Simulation summary

Calculations on trigonal Sn2As2Te5 [P-3m1, trigonal] (-2% biaxial strain in the (0001) plane) with DFT-LDA yield a cell volume per atom of 28.1 Å³ per atom.